Computed values

| Formula | System | Method | Remark | Δz of N from the topmost clean-surface atoms (positive outward) [Å] | Nearest-neighbor N–Al distance [Å] | Nearest-neighbor N–Ti distance [Å] | Nearest-neighbor N–N distance between this atom and the rest of the layer [Å] | Bader charge on N [e] |
|---|---|---|---|---|---|---|---|---|
| the transition state for diffusion of N into the Al-terminated Al3Ti(110) surface | the most weakly bound atom of an adsorbed layer of 10.0 N atoms/nm² (7 per cell), with the others left on the surface, between its most stable site on the surface and that up to 2.15 Å deep | rev-vdW-DF2 | the layer reconstructs the surface, and other reconstructions may be lower; the highest saddle may be that of a move along the surface; the saddle leads to a state with a displaced host atom | 0.28 | 1.77 | 2.05 | 3.01 | -2.00 |